Calculated properties

WSn₂S₂Se₄ (P3m1, #156)
functional: rVV10
single-crystal elastic constant C33: 39.44 GPa
single-crystal elastic constant C44: 9.91 GPa
Poisson's ratio (Voigt–Reuss–Hill average): 0.274

Pb₃MgS₄ (Amm2, #38)
functional: TPSS
theoretical bandgap energy: 0.81 eV

RuIn₃ (P4₂/mnm, #136), uniaxial strain ∥ [110]: +1.6%
functional: DFT-r2SCAN
theoretical bandgap energy: 0.35 eV

C15 TaV2 (Fd-3m), -1.6% biaxial strain in the (111) plane
functional: HISS
density of states within about 0.2 eV of the Fermi energy: 0.943 states/eV per atom
elastic strain energy: 2.742 meV atom⁻¹
average of the two in-plane principal stresses (tension taken as positive): -3.059 GPa

Au₂Sn (P4/nmm, #129)
functional: DFT (LDA)
density of states within about 0.2 eV of the Fermi energy: 0.324 states/eV per atom

LaYS3 (Cmcm)
functional: DFT-r2SCAN
E_form: -2.51 eV atom⁻¹

B3N2P (I-4m2)
functional: DFT-PBEsol
single-crystal elastic constant C33: 566.8 GPa
single-crystal elastic constant C44: 291.6 GPa
Poisson's ratio (Voigt–Reuss–Hill average): 0.148
empirically estimated Vickers hardness: 38.10 GPa
longitudinal sound speed in the polycrystalline material: 13.54 km/s
S-wave velocity of the polycrystalline material: 8.706 km/s

Ag2InAlO4 (P-3m1), on the lattice of Ag2InGaO4
functional: r2SCANh
theoretical minimum direct band gap: 2.746 eV